First-principles data

1. ordered Mg0.5Zn0.5O (Pmma): r²SCAN heat of formation -2.25 eV per atom
2. HfTa2Te6 (C2/m), sheet, 1 layer: MACE-MPA-0 (machine-learned potential) (remark: doubtful: it includes the strain energy of another functional's geometry) heat of formation -0.51 eV per atom
3. AlInGa6As2Sb6 (Cm): r²SCAN heat of formation -0.24 eV per atom
4. NiPdCaSrAs4 (P1): PBEsol heat of formation -0.76 eV per atom
5. Hf3Si2 (P4/mbm): HSE06 (remark: doubtful: it includes the strain energy of another functional's geometry) heat of formation -0.86 eV per atom
6. HgInAu4Ag2Mg4 (P2/m): rev-vdW-DF2 (remark: doubtful: it includes the strain energy of another functional's geometry) heat of formation -0.39 eV per atom
7. Ni2TiSi3 (I4/mmm): PET-OMat-S (machine-learned potential) heat of formation -0.53 eV per atom
8. AlCu5Co (R3m): MACE-MPA-0 (machine-learned potential) heat of formation 0.04 eV per atom
9. ZnHf2C (R-3m): SG4 (remark: doubtful: it includes the strain energy of another functional's geometry) heat of formation -0.62 eV per atom
10. Nb4Ba5O15 (P-3m1): HSE06 (remark: doubtful: it includes the strain energy of another functional's geometry) heat of formation -3.02 eV per atom
11. In5Hf2Lu (Cmmm): HSE06 heat of formation -0.20 eV per atom
12. Ti2NbMo3 (Amm2): r2SCAN+SOC (remark: doubtful: it includes the strain energy of another functional's geometry) heat of formation -0.12 eV per atom
13. Ta2Se5 (Pmmn): rev-vdW-DF2 heat of formation -0.40 eV per atom
14. Mo5Ta7W4 (P-43m): MS2 heat of formation -0.14 eV per atom
15. ordered InTe0.5Se0.5 (P-6m2): SCAN+rVV10 heat of formation -0.48 eV per atom
16. rhenium(VI) oxide (P6/mmm): OFR2 (remark: doubtful: it includes the strain energy of another functional's geometry) heat of formation -1.29 eV per atom [observed: ReO3 (cubic, Pm-3m): formation enthalpy = -610.9 kJ/mol (298 K)]
17. Cr3Mo3W6C7N5 (P1): HSE06 (remark: doubtful: it includes the strain energy of another functional's geometry) heat of formation 0.00 eV per atom
18. Zn3Si2GeC3S3 (P31m): PBEsol heat of formation -0.13 eV per atom
19. SnInTi4C2 (P-6m2): LDA (remark: doubtful: it includes the strain energy of another functional's geometry) heat of formation -0.79 eV per atom
20. AuNiBaP (P4/nmm): r²SCAN heat of formation -0.80 eV per atom
21. clinopyroxene FeCaGe2O6: PBEsol heat of formation -1.93 eV per atom
22. Gd2S3-type scandium sesquioxide (Pnma): LAK (remark: doubtful: it includes the strain energy of another functional's geometry) heat of formation -3.73 eV per atom [observed: Sc2O3 (Ia-3): formation enthalpy = -1906.7 kJ/mol (298 K)]
23. ordered Mg0.25Hg0.25Zn0.5Se (Cm): vdW-DF-C09 heat of formation -0.66 eV per atom
24. SnAl5Cu3Ag6 (Fmm2): rVV10 heat of formation 0.10 eV per atom